Calculated properties

NbN (P-62m) | revPBE | density of states within about 0.2 eV of the Fermi level 0.141 states/eV per atom
GeTaCSn (Pmm2) | LAK | density of states within about 0.2 eV of the Fermi level 0.506 states/eV per atom | mean Fermi velocity 5.144 10⁵ m/s